First-principles data

cubic CaHfIrZn (space group F4̄3m, no. 216), Ir_Zn⁰, 32-atom cell, from the pure elements by PET-MAD-S 1.6 (machine-learned potential) -> formation enthalpy -1.52 eV
trigonal ordered Zr₀.₅Ti₀.₅N (space group P3m1, no. 156), V_Zr⁰, 36-atom cell, from the pure elements by PET-OMat-S (machine-learned potential) -> formation enthalpy 3.59 eV
orthorhombic HfZrTi₂N₄ (space group Pmm2, no. 25), V_Zr⁰, 32-atom cell, from the pure elements by PBEsol -> formation enthalpy 3.98 eV
monoclinic ordered Ge₀.₂₅Si₀.₇₅O₂ (space group P2/m, no. 10), V_Si⁰ (site 2 of 2), 48-atom cell, from the pure elements by r2SCAN (remark: doubtful: it includes the strain energy of another functional's geometry) -> formation enthalpy 15.26 eV
ScGeBiTe4, neutral Bi-on-Sc antisite in a sheet, 28-atom cell, from the pure elements by PBEsol -> formation enthalpy 2.29 eV
rhombohedral RuAl (space group R3̄m, no. 166), V_Ru⁰, under +1% of biaxial strain in the (111) plane, 32-atom cell, Ru-rich by r2SCAN (remark: doubtful: it includes the strain energy of another functional's geometry) -> formation enthalpy 1.72 eV
vacancy-ordered double perovskite Rb2WCl6 (space group Fm-3m), neutral Rb interstitial, 36-atom cell, from the pure elements by PBEsol -> formation enthalpy 0.21 eV
zinc-blende AlP (space group F4̄3m, no. 216), V_P⁰, 54-atom cell, Al-rich by SevenNet-0 (machine-learned potential) -> formation enthalpy 2.55 eV